Simulation summary

- Si: silicon with 1 F, 3 Si and 1 H added, in charge state +2, structure 0fe618: PBEsol relative energy (starting structure = 0) -0.04 eV
- GaN: GaN with 1 C, 1 Mg and 1 H added, and 1 Ga and 1 N removed, in charge state −1, structure ed9249: PBEsol relative energy (starting structure = 0) -1.74 eV
- Ru: the Ru(0001) surface with 2 O and 1 H added, structure f99b30: PBEsol relative energy (starting structure = 0) 0.27 eV
- WS2: monolayer WS2 with 3 W removed, structure 7a314e: r²SCAN relative energy (starting structure = 0) -1.53 eV
- TiN: the TiN(001) surface with 1 Cl, 1 O and 1 H added, and 1 Ti removed, structure 17b119: PBEsol relative energy (starting structure = 0) 0.38 eV
- Ge: germanium with 2 O and 1 Si added, structure aacc6d: r²SCAN relative energy (starting structure = 0) -0.03 eV
- SiC: 4H-SiC with 3 C removed, structure 6142cb: PBEsol relative energy (starting structure = 0) 0.46 eV
- Al2O3: α-Al2O3 with 1 Hf added, and 1 Al and 2 O removed, in charge state +1, structure d2d505: PBEsol relative energy (starting structure = 0) 0.04 eV
- HfO2: monoclinic HfO2 with 1 N and 1 Si added, and 1 O removed, in charge state +2, structure aeb522: PBEsol relative energy (starting structure = 0) 2.18 eV
- SiO2: α-quartz with 2 O and 2 H added, structure 2fdd81: r²SCAN relative energy (starting structure = 0) -0.14 eV
- AlN: AlN with 2 B and 1 Si added, and 2 Al removed, in charge state +2, structure c9688a: r²SCAN relative energy (starting structure = 0) -0.50 eV
- WSe2: monolayer WSe2 with 1 Au, 1 F and 2 W added, and 3 Se removed, structure ad854b: PBEsol relative energy (starting structure = 0) 0.73 eV
- CdTe: CdTe with 2 Cl added and 3 Te removed, in charge state +2, structure 1203f6: PBEsol relative energy (starting structure = 0) -0.46 eV
- Cu: the Cu(111) surface with 2 Si and 2 H added, structure 2f2514: r²SCAN relative energy (starting structure = 0) -1.72 eV
- MoS2: monolayer MoS2 with 3 Mo removed, structure 05e8a1: PBEsol relative energy (starting structure = 0) -0.12 eV
- BN: monolayer hexagonal BN with 1 O added, and 2 B and 1 N removed, structure 1b555c: PBEsol relative energy (starting structure = 0) -0.61 eV